Formula; Symmetry; Theory; Spectral reflectance R(λ) at 450 nm [%]; Spectral reflectance R(λ) at 550 nm [%]; Spectral reflectance R(λ) at 633 nm [%]; Spectral reflectance R(λ) at 650 nm [%]
YbAuBi; P63mc, No. 186; r²SCAN+rVV10; 55; 50; 46; 46
BaMgIn2Sn; Imm2, No. 44; r2SCAN; 57; 59; 54; 54
Hf2PtGa2; P4/mbm, No. 127; r2SCAN; 48; 46; 47; 48
Sr2Pd4Zn3In; P-4m2; r2SCAN; 51; 67; 71; 70